* rock-salt caesium bromide (Fm-3m, No. 225), (0 0 1) surface plane, 14.4 Å thick: r²SCAN E_vac − E_CBM 1.0 eV